Calculated properties

[DFT (r2SCAN)] Ga6AlP2As5 in #160, -1% axial strain in the [0001] direction: conduction-band effective mass = 0.11 m0
[rVV10] MoSeTe in #160: conduction-band effective mass = 0.60 m0
[DFT-PBE] inverse spinel Zn2SnO4 in #74: conduction-band effective mass = 0.20 m0 [experiment: Zn2SnO4 (Fd-3m): electron mass 0.23 m_e]
[DFT (LDA)] Y2Ni2SiTe in R3m: conduction-band effective mass = 0.56 m0
[WC] α-AlF3 in R-3c, at 4 GPa: conduction-band effective mass = 0.56 m0
[r²SCAN+D3(BJ)] K2CuAs in Cmcm: conduction-band effective mass = 0.35 m0
[DFT (r2SCAN)] NaLaBiI in #123 (remark: doubtful: the gap is so narrow that the bands may be inverted): conduction-band effective mass = 0.10 m0
[DFT (r2SCAN)] LaIn2N3 in #164: conduction-band effective mass = 0.15 m0
[DFT-PBEsol] AlNbO4 in #115 (remark: doubtful): conduction-band effective mass = 0.70 m0
[DFT-PBEsol] ordered AlAs0.5Sb0.5 in #156 (remark: doubtful: the gap is so narrow that the bands may be inverted): conduction-band effective mass = 0.10 m0
[DFT-PBEsol] ordered Hf0.25Ti0.75O2 in #121 (remark: doubtful): conduction-band effective mass = 1.15 m0
[DFT-PBEsol] ordered ZrS1.25Se0.75, sheet, biaxial strain ε_∥ = +3.2% (remark: doubtful): conduction-band effective mass = 0.53 m0
[DFT-PBEsol] ScIn2GaN4 in #8, under biaxial strain of -1% in the (001) plane: conduction-band effective mass = 0.14 m0
[rev-vdW-DF2] GeTiO3 in #148: conduction-band effective mass = 1.51 m0
[DFT-PBEsol] MoW3S2Se6, sheet: conduction-band effective mass = 0.50 m0
[DFT-PBE] Li5PS4Cl2 in #38: conduction-band effective mass = 1.25 m0